{"formula": "Cs2 Sb2 Sn1", "sg": "C2/c, no. 15", "case": "neutral vacancy on the antimony sublattice (V_Sb), 30-atom supercell", "xc": "HSE", "calculated largest eigenvalue gap in the neighborhood of the Fermi level [eV]": 0.611, "calculated energy gap between occupied and unoccupied states [eV]": 0.611, "cell spin magnetic moment [μB]": 1, "largest on-site spin moment [μB]": 0.157}
{"formula": "Cu1 O3 S1", "sg": "C2/m, no. 12", "case": "neutral vacancy on the oxygen sublattice (V_O) (3-fold site), 30-atom supercell", "xc": "rVV10", "calculated largest eigenvalue gap in the neighborhood of the Fermi level [eV]": 2.097, "calculated energy gap between occupied and unoccupied states [eV]": 0.000}
{"formula": "Rb3TaS2Se2", "sg": "Fmm2", "case": "neutral Se vacancy, 32-atom cell", "xc": "r²SCAN", "calculated largest eigenvalue gap in the neighborhood of the Fermi level [eV]": 2.054, "calculated energy gap between occupied and unoccupied states [eV]": 0.841}
{"formula": "stannite AZTS", "case": "gold substitutional on silver (Au_Ag), site fraction 1/8", "xc": "r²SCAN", "calculated largest eigenvalue gap in the neighborhood of the Fermi level [eV]": 0.854, "calculated energy gap between occupied and unoccupied states [eV]": 0.854}
{"formula": "Br2 Cl4 Cs2 Sn1", "sg": "I4/mmm, no. 139", "xc": "DD-r²SCANH", "remark": "doubtful", "calculated largest eigenvalue gap in the neighborhood of the Fermi level [eV]": 4.973}
{"formula": "As1 Ga2 P1", "sg": "Pmc21, no. 26", "case": "aluminum substitutional on gallium (Al_Ga) (site 4 of 4), doped with 12.5% aluminum", "xc": "LDA", "calculated largest eigenvalue gap in the neighborhood of the Fermi level [eV]": 1.050, "calculated energy gap between occupied and unoccupied states [eV]": 1.050, "experiment": "undoped GaP0.5As0.5 (alloy, F-43m): band gap 2.05 eV"}
{"formula": "Cd2 Hg1 Se3", "sg": "I-4m2, no. 119", "case": "chlorine substitutional on selenium (Cl_Se) (next to 4 Cd), site fraction 1/15", "xc": "r²SCAN", "calculated largest eigenvalue gap in the neighborhood of the Fermi level [eV]": 0.389, "calculated energy gap between occupied and unoccupied states [eV]": 0.000}
{"formula": "Zr3S4Se2", "sg": "P-3m1", "case": "Br substituting for Se, 1 in 14", "xc": "r²SCAN+rVV10", "calculated largest eigenvalue gap in the neighborhood of the Fermi level [eV]": 0.803, "calculated energy gap between occupied and unoccupied states [eV]": 0.000}
{"formula": "Cd5 S3 Se2", "sg": "Immm, no. 71", "case": "neutral vacancy on the sulfur sublattice (V_S) (site 2 of 2), 30-atom supercell", "xc": "HSE", "calculated largest eigenvalue gap in the neighborhood of the Fermi level [eV]": 0.548, "calculated energy gap between occupied and unoccupied states [eV]": 0.000}
{"formula": "Mg6 O8 Zr1", "sg": "Fm-3m, no. 225", "case": "selenium substitutional on oxygen (Se_O) (5-fold site), site fraction 1/32", "xc": "HSE", "calculated largest eigenvalue gap in the neighborhood of the Fermi level [eV]": 4.570, "calculated energy gap between occupied and unoccupied states [eV]": 4.570}
{"formula": "SrSiO3", "sg": "Pm-3m", "xc": "AM05+U", "calculated largest eigenvalue gap in the neighborhood of the Fermi level [eV]": 2.990, "calculated energy gap between occupied and unoccupied states [eV]": 2.990}
{"formula": "thallium pentaphosphide (TlP5)", "sg": "Pmc21, no. 26", "case": "silicon substitutional on phosphorus (Si_P) (site 4 of 8), site fraction 1/20", "xc": "HSE", "calculated largest eigenvalue gap in the neighborhood of the Fermi level [eV]": 0.496, "calculated energy gap between occupied and unoccupied states [eV]": 0.000}
{"formula": "hexagonal cadmium(II) selenide", "case": "zinc substitutional on cadmium (Zn_Cd), doped with 12.5% zinc", "xc": "AM05+U", "calculated largest eigenvalue gap in the neighborhood of the Fermi level [eV]": 0.648, "calculated energy gap between occupied and unoccupied states [eV]": 0.648, "experiment": "undoped CdSe (P63mc): band gap 1.74 eV (300 K)"}
{"formula": "Li1 N2 V1", "sg": "I-42d, no. 122", "case": "mercury substitutional on lithium (Hg_Li), site fraction 1/8", "xc": "r²SCAN+D3(BJ)-ATM", "remark": "doubtful: the moment doesn't fit the electron count, so bands are partly filled on this k-mesh", "calculated largest eigenvalue gap in the neighborhood of the Fermi level [eV]": 1.311, "calculated energy gap between occupied and unoccupied states [eV]": 0.000}
{"formula": "1T-PtS2", "sg": "P-3m1", "case": "Fe substituting for Pt, 1 in 9", "xc": "r²SCAN+rVV10+SOC", "remark": "doubtful: the moment doesn't fit the electron count, so bands are partly filled on this k-mesh", "calculated largest eigenvalue gap in the neighborhood of the Fermi level [eV]": 0.353, "calculated energy gap between occupied and unoccupied states [eV]": 0.000, "experiment": "undoped PtS2 (P-3m1): band gap 0.95 eV (layer-type structure)"}
{"formula": "Al1 Cu2 In1 O4", "sg": "C2/m, no. 12", "case": "neutral vacancy on the copper sublattice (V_Cu) (site 1 of 3), 32-atom supercell", "xc": "B3LYP", "calculated largest eigenvalue gap in the neighborhood of the Fermi level [eV]": 2.029, "calculated energy gap between occupied and unoccupied states [eV]": 0.244, "cell spin magnetic moment [μB]": 1, "largest on-site spin moment [μB]": 0.295}